TlSiTe<sub>3</sub> [P-31m, no. 162] | r²SCAN+rVV10 | calculated density 6.479 g/cc | average nearest-neighbor distance 2.593 Å | a-axis length 7.184 Å | length of lattice vector c 7.055 Å | average of the 6 shortest interatomic distances from the Tl site 3.113 Å